r2SCAN+rVV10 predicts that a surface O atom (bonded to Si, and to Si of the adsorbate; 0.1 Å above the adsorbate-free surface's top heavy atom) beside the adsorbed product of the step O-SiH(NMe2)2* + H → O-SiH(NMe2)* + HNMe2 (earlier: SiH(NMe2)3 binds at O-H and loses NMe2 as HNMe2) on α-cristobalite SiO2 (101) with silanol number α_OH = 4.9 nm⁻² (single silanols) (coverage 0.61 per nm²) (remark: the product may have lower forms) has an O–Si bond length of 1.62 angstrom and an O–Si bond length to the adsorbate of 1.63 angstrom.